Simulation summary

| compound | space group | system | method | remark | substitutional energy [eV] |
|---|---|---|---|---|---|
| trigonal SnGe<sub>11</sub> | P3m1 | B<sub>Ge</sub> (site 10 of 11), on 1 of 44 sublattice sites | PBE | doubtful | 1.34 |
| monoclinic zinc tin trioxide | C2/m | Bi<sub>Sn</sub>, on 1 of 6 sublattice sites | MACE-MPA-0 (machine-learned potential) | - | 2.13 |
| tetragonal CdMg<sub>3</sub>O<sub>4</sub> | P-4m2 | Ga<sub>Mg</sub> (site 2 of 2), on 1 of 12 sublattice sites | r2SCAN | - | 2.23 |
| orthorhombic TiMoSi | Ima2 | Ga<sub>Si</sub>, on 1 of 8 sublattice sites | r2SCAN | - | 1.03 |
| monoclinic Sn<sub>3</sub>Ge<sub>2</sub>SiN<sub>8</sub> | Pm | Bi<sub>Sn</sub> (site 3 of 3), on 1 of 9 sublattice sites | PET-OMat-S (machine-learned potential) | - | 2.61 |
| trigonal ZrSSe | P3m1 | Cl<sub>Se</sub>, on 1 of 9 sublattice sites | r2SCAN+D3(BJ)-ATM | - | -0.72 |
| zinc-blende SiGe | F-43m | As<sub>Ge</sub>, on 1 of 16 sublattice sites | SevenNet-0 (machine-learned potential) | - | 0.03 |
| triclinic Si<sub>7</sub>C | P-1 | N<sub>C</sub>, on 1 of 4 sublattice sites | r2SCAN | - | -0.73 |